Simulation summary

adsorbate-free Al (111) facet, C atom (in C6O5W; bonded to W, and to 3 Al of the surface) of reacted W(CO)6 (split into C6O5W (on Al) and O (on Al)), coverage 0.91 per nm² | r2SCAN on r2SCAN+rVV10 geometries (remark: other products may be lower) | Bader charge of C (ground state): -2.46 e | Bader charge of C (with the core hole, counting its charge): -2.25 e | adsorbate's gain of Bader electrons with the core hole (which overstates the charge transfer): 0.74
fluorinated monoclinic HfO2(-111) surface (18.3 F/nm²), C atom (in CH3Al; bonded to 3 H and Al) of reacted AlHMe2 (split into CH3Al (on F) and CH4 (with no bond to the surface)), coverage 0.76 per nm² | r2SCAN on r2SCAN+rVV10 geometries (remark: the surface is metastable, as it has a lower form; other products may be lower) | Bader charge of C (ground state): -0.79 e | Bader charge of C (with the core hole, counting its charge): -1.40 e | adsorbate's gain of Bader electrons with the core hole (which overstates the charge transfer): 0.10